First-principles data

Al (space group Fm-3m), Mn-F pair (Mn on Al's site and F off-centre on a vacant Al site), 108-site supercell | r2SCAN meta-GGA (remark: not checked against measurements; may include binding to the vacancy beside F; may not be converged with the k-mesh; only an order of magnitude, with no vibrational entropy) | base-10 logarithm of the mass-action constant for pair formation at 100 °C (dilute solution, concentrations per host atom): 1.6 | base-10 logarithm of the mass-action constant for pair formation at 400 °C (dilute solution, concentrations per host atom): 1.3